r2SCAN meta-GGA run on CoRu4Al5 (P4/mmm) finished: mean combined spin moment of each Co atom and the polarization it induces = 0.53 Bohr magnetons
r2SCAN meta-GGA run on Ba2ThTcO6 (Fm-3m) finished: mean combined spin moment of each Tc atom and the polarization it induces = 2.95 Bohr magnetons
r2SCAN meta-GGA run on BaScSn (P4/nmm) finished: mean combined spin moment of each Sc atom and the polarization it induces = 0.89 Bohr magnetons
r2SCAN meta-GGA run on LaAg6F12 (R-3) finished: mean combined spin moment of each Ag atom and the polarization it induces = 0.50 Bohr magnetons
r2SCAN+U run on MnSnF6 (R-3) finished: mean combined spin moment of each Mn atom and the polarization it induces = 5 Bohr magnetons
r2SCAN+U run on Tl3Zn2NiF9 (P-3m1) finished: mean combined spin moment of each Ni atom and the polarization it induces = 2 Bohr magnetons
r2SCAN+U run on Rb3CrF7 (P4/mbm) finished: mean combined spin moment of each Cr atom and the polarization it induces = 2 Bohr magnetons
r2SCAN+U run on Li2CuP4O12 (P-1) finished: mean combined spin moment of each Cu atom and the polarization it induces = 1 Bohr magnetons
r2SCAN meta-GGA run on Ba2YCoO5 (P2_1) finished: mean combined spin moment of each Co atom and the polarization it induces = 3.83 Bohr magnetons
r2SCAN meta-GGA run on NiIr3 (I4/mmm) finished: mean combined spin moment of each Ni atom and the polarization it induces = 1.25 Bohr magnetons
r2SCAN meta-GGA run on CrCoSi (Pnma) finished: mean combined spin moment of each Cr atom and the polarization it induces = 2.8 Bohr magnetons, mean combined spin moment of each Co atom and the polarization it induces = 0.25 Bohr magnetons
r2SCAN+U run on GaVMoO6 (P4_2nm) finished: mean combined spin moment of each V atom and the polarization it induces = 1 Bohr magnetons, mean combined spin moment of each Mo atom and the polarization it induces = 1 Bohr magnetons
r2SCAN meta-GGA run on CaAg2ZnF8 (P-1) finished: mean combined spin moment of each Ag atom and the polarization it induces = 1 Bohr magnetons
r2SCAN meta-GGA run on MoCrNi2 (P4/mmm) finished: mean combined spin moment of each Cr atom and the polarization it induces = 1.61 Bohr magnetons
r2SCAN meta-GGA run on CuPt2RhO6 (Cmmm) finished: mean combined spin moment of each Cu atom and the polarization it induces = 0.85 Bohr magnetons, mean combined spin moment of each Rh atom and the polarization it induces = 0.77 Bohr magnetons
r2SCAN+U run on CaSc2VO6 (P1) finished: mean combined spin moment of each V atom and the polarization it induces = 1 Bohr magnetons
r2SCAN meta-GGA run on Li4Cu3CrO8 (R-3m) finished: mean combined spin moment of each Cu atom and the polarization it induces = 1.83 Bohr magnetons, mean combined spin moment of each Cr atom and the polarization it induces = 2.58 Bohr magnetons
r2SCAN meta-GGA run on PdF3 (R-3c) finished: mean combined spin moment of each Pd atom and the polarization it induces = 0.99 Bohr magnetons
r2SCAN meta-GGA run on inverse spinel NiFe2O4 (Imma) finished: mean combined spin moment of each Ni atom and the polarization it induces = 1.85 Bohr magnetons
r2SCAN+U+rVV10 run on CsLiFe2I8 (P-3) finished: mean combined spin moment of each Fe atom and the polarization it induces = 5 Bohr magnetons
r2SCAN meta-GGA run on FeAl5 (Pmma) finished: mean combined spin moment of each Fe atom and the polarization it induces = 0.68 Bohr magnetons
r2SCAN meta-GGA run on Sr3Fe2SnO9 (P-3m1) finished: mean combined spin moment of each Fe atom and the polarization it induces = 3.98 Bohr magnetons
r2SCAN+U run on KVCl2F2 (Cmmm) finished: mean combined spin moment of each V atom and the polarization it induces = 2 Bohr magnetons
r2SCAN+U run on Na2CaVO(PO4)2 (Pnma) finished: mean combined spin moment of each V atom and the polarization it induces = 1 Bohr magnetons